Simulation summary

With HSE06, on r2SCAN+rVV10's cells, we obtain for Cs5S2Cl (space group P21/c) a pressure derivative of the energy gap calculated with HSE06 of 251 meV per GPa and a HSE06 bandgap deformation potential dE_g/dlnV of -3.71 eV.